Computed values

Task: estimate the transition-state theory on ωB97M-V//r²SCAN+rVV10 result for the reaction HfCl4 → HfCl3* + Cl* at a full inhibitor layer of 1,2-ethanedithiol (bound by ethanedithiol + OH* → C2H5S2* + H2O; 3.3 per nm²) on OH-terminated amorphous HfO₂ (6.7 OH nm⁻²) (1.19 nm² cell, gas at 10 Pa) (remark: not checked against measurements; one patch of a glass that a learned potential made; with estimated vibrations).
Answer: log10[k(250 °C)/s⁻¹] for the adsorbed precursor state reacting 3.3